DFT results

We ran r2SCAN on Ni3SnP4O16 [Pm, no. 6] and found that its E_f is -1.9 eV atom⁻¹. When a random alloy of Nb(Se1−xSx)2 (x = 0.25) [P63/mmc, no. 194] is calculated with r²SCAN+rVV10, the E_f is -1.1 eV atom⁻¹. We ran r2SCAN on a random alloy of Nb1.5Ti1.5Se4 [P63/m, no. 176] and found that its E_f is -1.2 eV atom⁻¹. When NiCo3Si8 [Pm-3m, no. 221] is calculated with r2SCAN, the E_f is -0.4 eV atom⁻¹. We ran r2SCAN on a random alloy of (InxGa1−x)2O3 (x = 0.896) [R-3c, no. 167] and found that its E_f is -1.8 eV atom⁻¹. When a random alloy of BN1−xPx (x = 0.054) [P63/mmc, no. 194] is calculated with r²SCAN+rVV10 (remark: The cell didn't keep the structure that is given, since its atoms moved up to 1.3 Å from their sites, the atoms of one kind of site moved 0.44 Å together and it was strained by 11%, so its values are those of a distorted form; The semilocal gap was 0.07 eV narrower at other k-points than at the end members' valleys, so the gap is too wide by about that), the E_f is -1.3 eV atom⁻¹. When a random alloy of PbxZn1−xS (x = 0.745) [Fm-3m, no. 225] is calculated with r²SCAN+rVV10 (remark: The cell didn't keep the structure that is given, since its atoms moved up to 0.9 Å from their sites, so its values are those of a distorted form), the E_f is -0.6 eV atom⁻¹. We ran r²SCAN+U on a random alloy of CaxSr1−xV4O9 (x = 0.375) [P4/n, no. 85] and found that its E_f is -2.7 eV atom⁻¹.